Computed values

| Crystal | Method | Work of separation (WoS) [J/m^2] | Shortest interatomic distance across the interface [Å] | Contact potential V_c [eV] |
|---|---|---|---|---|
| I4/mcm CuAl2(101) on P-421c Pd4Se(110) | r2SCAN+rVV10 | 4.04 | 2.41 | -0.0428 |